First-principles data

MgSe2Zn (space group P-4m2), tin-on-zinc substitution (Sn_Zn), an ordered alloy / r²SCAN+rVV10 / Sn–Se nearest-neighbour bond length for charge +2 2.54 Å / Δr(Sn) from the lattice site, q = +2 0.01 Å